DFT results

formula, symmetry, system, theory, remark, result
reaction Ti(CH3)2Cp2* → Ti(CH2)(CH3)Cp2* + H* on Si-terminated C54-TiSi2(111) precovered with 5.5 I per nm², -, in-plane cell area 1.82 nm², RPBE//rev-vdW-DF2, "the surface itself rearranges; the layer rearranges into a higher form than its reference, and a lower one may exist; the reactant is unbound in this method, so this means little", activation barrier relative to the adsorbed reactant 2.34 eV
"one Rh adatom at the A step of Ni(111), the step with a square microfacet", -, -, RPBE, the same calculation in r2SCAN+rVV10 missed its lab check on barriers, "upper-terrace diffusion barrier (hopping) 0.038 eV; E_d for hopping along the lower side of the step edge 0.510 eV; step-edge crossing barrier for a downward hop, referenced to the adatom at the upper edge 0.693 eV; excess energy of the hop-down transition state over the terrace-hop transition state 0.558 eV; descent saddle-point energy for the exchange mechanism, relative to the upper-edge adsorption site 0.193 eV; additional step-edge barrier for exchange descent, taken as descent saddle energy minus terrace saddle energy 0.057 eV"
alpha-Al2O3, R-3c, "Mo on Al's site, net spin 3 μB at charge 0 and 2 μB at charge -1", DFT-r2SCAN, "the carrier changes its orbital on the way; from an extrapolated curve; such barriers missed their lab check, and real ones can be far lower", "height of the crossing point above the initial-state minimum in the configuration coordinate diagram, electron capture at q = 0 0.00 eV"
elementary step CC(O)O* → CO2* + C* over Ru(10-15) in the presence of 14.8 preadsorbed O* per nm², -, in-plane cell area 1.35 nm², harmonic transition-state theory on r2SCAN+rVV10//rev-vdW-DF2, "the same calculation in rev-vdW-DF2 missed its lab check on clean surfaces' barriers; the surface itself rearranges; the layer rearranges into a higher form than its reference, and a lower one may exist; the search may have missed a lower arrangement of the layer", "log10 k_b (s⁻¹ per site, unit coverages) at 300 °C -7.5"
h-BN, -, "missing boron atom paired with a nitrogen-on-boron antisite defect (VB–NB), at the measured lattice, charge +1, spin 1, about C2v symmetry, nucleus: B with 3 N at 1.42 to 1.44 Å, 2.5 Å from the atom with the most spin, mean of 2 alike", r2SCAN on HSE06 geometries, -, boron-11 quadrupole coupling constant (QCC) 3.61 MHz; spin density integrated over the atom's Voronoi cell 0.022 electrons
HCl-modified a-InGaZnO4 (6.0 HCl per nm² added to the bare surface), -, "recoil ejection of GaCl from the surface, kick along the outward normal to the group GaCl as a whole with ligands that it shared with its neighbours, which has 4 Ga-O and 1 Cl-Zn bonds to the surface and whose Ga lies 3.52 Å below the highest atom, 1.16 nm² cell at 0 K", DFT-r2SCAN, not checked against measurements; a learned potential made the glass, energy to remove a neutral GaCl fragment to infinity without any relaxation 9.99 eV
hydroxylated monoclinic ZrO2(-111) surface (4.5 bridging OH/nm²), -, "C atom (bonded to 3 H and C; one of 2 alike) of intact adsorbed ZnEt2, at a coverage of 0.75/nm²", HSE06 ΔSCF on r2SCAN+rVV10 geometries, not checked against measurements; a bond of the surface opens, C 1s BE shift relative to C bonded to 3 H and C in isolated gas-phase DEZ -1.41 eV
the reaction HI* → H* + I* on Si-terminated Mo3Si(110) precovered with 6.7 I per nm², -, 1.35 nm² cell, r2SCAN+rVV10//rev-vdW-DF2, the same calculation in rev-vdW-DF2 missed its lab check on clean surfaces' barriers; it binds differently on the clean surface, "transition-state destabilization relative to the clean surface, both energies referenced to the gas (positive = less stable) 0.65 eV"